crystal & system & method & remark & bonded Ir–H distance [Å] & shortest Ir–Ir bond length [Å] & length of the longest iridium–iridium bond [Å] & d(Ir–Si_ads) [Å] \\
\hline
clean Ir(111) & surface Ir atom (bonded to H and 9 Ir, and to Si of the adsorbate; 0.1 Å above the adsorbate-free surface's top heavy atom; one of 3 alike) beside reacted SiH3(NiPr2) (split into C6H14NSi (on Ir) and 3 × H (on Ir)), surface coverage 0.98 nm⁻² & r2SCAN+rVV10 & other products may be lower & 1.79 & 2.71 & 2.83 & 2.29 \\